Computed values

PBE gives Na2Te (I4/mmm) an ω_max(Γ) of the simulation cell of 195.6 1/cm.

r2SCAN gives a neutral Al interstitial in Ga2AlAsSb2 (Cm) (simulation box of 36 atoms) a theoretical largest gap near E_F of 0.379 eV and a theoretical gap between the highest occupied and lowest unoccupied levels of 0.000 eV.

LDA predicts that a (001)-oriented surface of γ′-Cu3Al (9.1 Å thick film) (remark: doubtful: it includes the strain energy of another functional's geometry) has a surface energy γ of 1.87 J/m^2.

PBEsol gives a (11-20)-oriented surface of CdPbSTe (R3m) (8.4 Å thick film) an electron affinity (EA) of 3.71 eV.

r2SCAN predicts that SnGeTi2O8 (Pmmm) has a mean atomic volume of 10.6 Å³ per atom.

PBEsol+D3(BJ) gives a (101)-oriented surface of NaInTe2 (I4/mcm) (10.8 Å thick film) an ionization energy of 4.81 eV.

PBE+rVV10L predicts that Ni2Cu3Al5 (Cm) has an electronic DOS in a window of about ±0.4 eV centered on the Fermi energy of 0.291 states/eV per atom.

PBE gives the (11-20) surface of MgZnO2 (R-3m) (7.4 Å film) a surface energy γ of 2.01 J/m^2.